CaF2 (space group Fm-3m), Hf on Ca's site
functional: DD-RSH-CAM
r_min(Hf–F), charge state q = +2: 2.11 angstrom
distance of the Hf atom from the lattice site, charge +2: 0.00 angstrom
r_min(Hf–F), charge state q = +1: 2.21 angstrom
distance of the Hf atom from the lattice site, charge +1: 0.00 angstrom
r_min(Hf–F), charge state q = 0: 2.35 angstrom
distance of the Hf atom from the lattice site, charge 0: 0.00 angstrom